First-principles data

an isolated pair of neutral B and La atoms, lowest electronic state found, relative to the separate atoms; scalar-relativistic CCSD(T) (remark: not checked against measurements); pair interaction energy at an interatomic distance of 1.8 Å -1.020 eV; pair interaction energy at an interatomic distance of 2 Å -1.996 eV
hexafluoroacetylacetone (enol) adsorbed on bare α-quartz SiO2(0001), closed by siloxane bridges, 0.70 intact molecules per nm²; HSE06-D3//r²SCAN+rVV10 (remark: not checked against measurements); adsorption energy E_ads (negative = exothermic) -0.51 eV
amorphous indium gallium zinc oxide with an atomic ratio of In:Ga:Zn = 5:1:3, Zn atom (bonded to 4 O at 1.97 to 2.01 Å), quenched sample no. 2, free of defects; HSE06 on r²SCAN geometries (remark: such values missed their lab check; a learned potential made the glass); nuclear quadrupole coupling constant C_Q of ⁶⁷Zn 20.2 MHz
second intermediate in the aqueous cleavage of the Si-O bond of Si(CH3)(OH)2-OSiH3 (a cluster model of a low-k organosilicate) by H2F3⁻, 3 further explicit waters, etchant at 1 mol/L, associative path; at this point: adduct; ωB97M-V/SMD//B3LYP-D4; WBI(Si–O_leaving) 0.68; partial charge on the central Si from IAO population analysis 1.81 e; IAO partial charge of the leaving oxygen atom -1.02 e; Wiberg bond order (WBO) of the new silicon–fluorine bond 0.47
the gas-phase dissociative electron attachment e⁻ + (CH2SiH2)2 → C2H7Si2⁻ (SMILES [CH]1[SiH2]C[SiH2]1) + H, parent molecule: 1,3-disilacyclobutane; B2GP-PLYP-D3(BJ)//ωB97X-D3(BJ) (remark: not checked against measurements); thermodynamic threshold (T = 0 K) 2.38 eV
low-density a-InGaZnO₄ model with ρ = 4.75 g·cm⁻³, In atom (bonded to 5 O; 3.93 Å from the defect) at interstitial H (charge -1; as H on metal; nearest metals Ga at 1.6 Å, In at 2.9 Å, Zn at 2.9 Å, In at 3.1 Å and Zn at 3.1 Å); r2SCAN (remark: not checked against measurements; a learned potential made the glass; the structure isn't a minimum in HSE06; usually not the lowest form at this charge; includes a lasting rearrangement of the glass; without the cell's charged background, about 0.2 eV higher per unit of positive charge; with the core hole its sign may differ); ΔEB(In 1s, initial state) with respect to the pristine-film In average -0.45 eV; change in the atom's initial-state In 1s binding energy on introducing the defect -0.01 eV
product complex of the gas-phase ligand exchange Cu(iPr-amd) + AlH3 → CuH + AlH2(iPr-amd), singlet; iPr-amd: N,N'-diisopropylacetamidinate; PW6B95-D3(BJ)//ωB97X-D3(BJ) (remark: not checked against measurements); enthalpy change from the free reactants at 298 K -276.1 kJ mol⁻¹
m-ZrO₂(1̄11) hydroxylated with 4.5 bridging OH nm⁻², reaction O-[C6H11]* + Ru(EtCp)2 → O-Ru(EtCp)* + [C6H11]EtCp* (Ru(EtCp)2 = bis(ethylcyclopentadienyl)ruthenium) at a full inhibitor layer of 3-hexyne (bound by hexyne + H* → C6H11*; 3.0 per nm²), at a gas pressure of 10 Pa, in a 1.33 nm² simulation cell; transition-state theory on optB88-vdW//r²SCAN+rVV10 (remark: not checked against measurements; from a constrained structure, not a true saddle; the final products' energy is unknown; with estimated vibrations); log10 of the site-normalized net reaction rate in s⁻¹ at 150 °C, with competing channels neglected -86.2; log10 of the site-normalized net reaction rate in s⁻¹ at 250 °C, with competing channels neglected -70.1; log10 of the site-normalized net reaction rate in s⁻¹ at 350 °C, with competing channels neglected -59.1
Ru in place of one Al atom 4.1 Å below the Al/Co-terminated CoAl(110) surface; rev-vdW-DF2 (remark: magnetic, but relaxed without spin); h_Ru above the clean-surface top atomic plane -4.08 Å; displacement Δr of Ru from its nominal lattice site 0.05 Å; minimum Ru–Co interatomic distance 2.45 Å; minimum Ru–Al interatomic distance 2.79 Å; AIM atomic charge q_Ru -0.61 e; maximum host-atom displacement 0.06 Å
gas-phase oxidative addition WCp2 + HCl → WHCp2Cl; ωB97M-V//ωB97X-D3(BJ) (remark: this method missed its lab check on transition metals' reaction enthalpies; strong spin-orbit coupling is left out); enthalpy of reaction at 298 K -217.5 kJ mol⁻¹; reaction free energy ΔG at 100 °C and 1 bar -154.0 kJ mol⁻¹; reaction free energy ΔG at 200 °C and 1 bar -137.2 kJ mol⁻¹; reaction free energy ΔG at 300 °C and 1 bar -120.4 kJ mol⁻¹; reaction free energy ΔG at 400 °C and 1 bar -103.7 kJ mol⁻¹
Y,Ce-codoped polar orthorhombic (Pca2_1) HfO₂ with Y on 12.5% and Ce on 6.25% of the cation sites and compensating vacancies on 3.12% of the O sites, zero external stress, random alloy modelled by one Hf₂₆Y₄Ce₂O₆₂ SQS; r²SCAN+rVV10 (remark: not checked against measurements; the polar phase is strongly distorted); polycrystalline bulk modulus in the Hill approximation 216 GPa; Hill shear modulus, GH 89 GPa
reaction of TiCl₄ with N₂H₄ to form Ti(NH₂NH)Cl₃ and HCl in the gas phase; transition-state theory with Eckart tunneling on r²SCAN-D4//ωB97X-D3(BJ) (remark: the same calculation in ωB97M-V missed its lab check on rates); log10 of the high-pressure-limit rate constant (cm³ molecule⁻¹ s⁻¹) at 100 °C -14.2; log10 of the high-pressure-limit rate constant (cm³ molecule⁻¹ s⁻¹) at 200 °C -14.2; log10 of the high-pressure-limit rate constant (cm³ molecule⁻¹ s⁻¹) at 300 °C -14.2; log10 of the high-pressure-limit rate constant (cm³ molecule⁻¹ s⁻¹) at 400 °C -14.1
the reaction Ti(NH3)CpCl3* → Ti(NH3)CpCl2* + Cl* on N/Ti-terminated TiN(100); rev-vdW-DF2; Ti–Cl distance in the transition state, breaking bond 3.50 Å; imaginary frequency of the transition state (magnitude, rigid slab) 55 1/cm; Bader charge on the adsorbate in the transition state (net) -0.95 e; ZPE correction to the forward barrier -0.03 eV
Co occupying Si sites at a symmetric tilt boundary in C11b MoSi₂ (boundary plane (112), tilt axis [11̄0]), 1.22 solute atoms/nm²; r2SCAN; minimum Co-Si internuclear distance 2.20 Å; minimum Co-Mo internuclear distance 2.54 Å; q_Bader(Co solute) -0.45 e; grain boundary expansion relative to the clean boundary, measured along the boundary normal -0.04 Å
N out-diffusion at the Ir(111) surface, 10.3 nitrogen adatoms per square nanometer (6 per cell), all left on the surface but the most weakly bound, which reaches its best buried site no deeper than 2.15 Å from its best site 2.15 to 4.3 Å down; RPBE on rescaled rev-vdW-DF2 geometries (remark: not checked against measurements); overall energy barrier without zero-point correction 1.23 eV
O interstitial defect in amorphous In₂O₃, charge 0, as a peroxide ion, with O bonded to In at 2.20 Å, In at 2.49 Å, In at 2.58 Å, In at 2.65 Å, and O bonded to In at 2.21 Å, In at 2.27 Å, In at 2.31 Å; r2SCAN (remark: a learned potential made the glass); internuclear separation of the bonded O–O pair 1.483 Å; maximum harmonic wavenumber ν̃_max of the defect atoms, host held fixed 879 1/cm; average Bader charge of those O atoms -0.72 e
oxygen vacancy (V_O) in amorphous indium gallium zinc oxide with In:Ga:Zn = 2:1:2, independent structural model 5 with 161 atoms; HISS + transition-state theory with r²SCAN prefactors (remark: a learned potential made the glass; not checked against measurements; corrected for the glass's own relaxation); log10 diffusion coefficient (cm²/s) of the defect with charge +2 at T = 100 °C -24.1; log10 diffusion coefficient (cm²/s) of the defect with charge +2 at T = 200 °C -19.4; log10 diffusion coefficient (cm²/s) of the defect with charge +2 at T = 300 °C -16.2; log10 diffusion coefficient (cm²/s) of the defect with charge +2 at T = 400 °C -14.0
otherwise H-passivated Si(001)-2×1 surface, reaction B2H6(g) → BH3* + BH3(g) (dissociative adsorption; one BH3 stays on the Si atom) at the two atoms of one dimer (bare Si and bare P), periodic surface cell, 2.36 nm²; r²SCAN+rVV10 (remark: not checked against measurements); ΔE_ads before reaction (negative if bound) -0.22 eV; net reaction energy including product desorption, from separated reactants to separated products 1.13 eV; reaction energy ΔE, separated reactants → separated products, at the most favorable site found 0.80 eV
diamond cubic silicon, Ta interstitial defect (Taᵢ), charge +2, spin 3/2, about Td symmetry, nucleus: Si with 4 Si at 2.34 to 2.44 Å and 1 Ta at 2.49 Å, 2.49 Å from the atom with the most spin, mean of 4 alike; HSE06 (remark: sensitive to the k-mesh; the isotropic part lacks core polarization); ²⁹Si Fermi contact term 10.5 MHz; anisotropic HF interaction constant b for ²⁹Si (defined by A∥ = a + 2b) 0.00 MHz
amorphous In-Ga-Zn oxide (In:Ga:Zn = 3:2:1), O atom (bonded to 1 In and 2 Ga; 3.80 Å from the defect) at interstitial H (charge +1; as a hydroxyl; nearest metals Ga at 2.4 Å, In at 2.6 Å, In at 2.9 Å, In at 2.9 Å and In at 3.1 Å); HSE06 on r²SCAN geometries (remark: such values missed their lab check; a learned potential made the glass; includes a lasting rearrangement of the glass; the sign means little, as η is near 1); ¹⁷O quadrupole coupling constant (C_Q) 6.03 MHz
amorphous In-Zn-O with In:Zn = 1:3, O atom (bonded to 2 In and 1 Zn; to 2 In and 2 Zn without the defect; 2.30 Å from the defect) at an O vacancy holding two H (charge +2; as one H on metal and a hydroxyl; the missing O was bonded to 3 In and 1 Zn; nearest metals Zn at 2.1 Å, In at 2.1 Å, In at 2.2 Å, In at 2.7 Å and Zn at 2.8 Å); r2SCAN (remark: such values missed their lab check; a learned potential made the glass; the sign means little, as η is near 1); ¹⁷O quadrupole coupling constant (C_Q) 2.72 MHz; quadrupole asymmetry parameter η 0.92
bare W(110), reaction SiH3(NiPr2) → SiH2(NiPr2)* + H* (SiH3(NiPr2) = (diisopropylamino)silane) at a full inhibitor layer of aniline (bound by aniline → C6H6N* + ½ H2; 2.0 per nm²), less one molecule per cell,, 1.48 nm² cell; r²SCAN+rVV10 (remark: not checked against measurements; other bonds change too); ETS − E(separated reactants) -4.22 eV; reaction energy to the adsorbed products, relative to the separated reactants -4.53 eV
α-Al2O3 (R-3c), Ag on Al's site, charge -2, atom: O with 3 Al at 1.77 to 1.86 Å and 1 Ag at 2.08 Å, 2.1 Å from the defect; r²SCAN ΔSCF (remark: such values missed their lab check); O 1s core-electron binding energy shift (ΔCEBE) relative to the pristine lattice -1.59 eV; initial-state contribution to the O 1s core-level shift relative to the perfect crystal -1.53 eV; ΔEB(O 1s) due to final-state effects (vs. the pristine host) -0.06 eV
planar-constrained hexagonal h-GaN with 33.3% of the cations replaced by La, in-plane lattice fixed to that of wurtzite (0001) at +3% biaxial strain, one Ga₃₂La₁₆N₄₈ special quasirandom structure; r²SCAN+rVV10 (remark: not checked against measurements); ΔE vs. wurtzite film 271.6 meV per formula unit